At the HSE06 level, C on N's site next to Li on Al's site in wurtzite AlN (P63mc) (charge 0, spin 1/2, about Cs symmetry, nucleus: Al with 3 N at 1.84 to 2.01 Å, 1 C at 1.90 Å and 2 Al at 2.53 Å, 1.9 Å from the atom with the most spin) (remark: this charge is never the stable one; the isotropic part lacks core polarization) shows a ²⁷Al isotropic hyperfine coupling constant of -33.7 MHz and a b(²⁷Al) = (A_∥ − A_iso)/2 of -0.61 MHz. At the r2SCAN on HSE06 geometries level, Ta on Al's site in alpha-Al2O3 (R-3c) (charge -1, spin 3/2, about C3 symmetry, nucleus: Al with 6 O at 1.84 to 2.01 Å, 3.51 Å from the atom with the most spin, mean of 3 alike) (remark: the isotropic part lacks core polarization) shows a ²⁷Al isotropic hyperfine coupling constant of 8.37 MHz and a b(²⁷Al) = (A_∥ − A_iso)/2 of 0.68 MHz.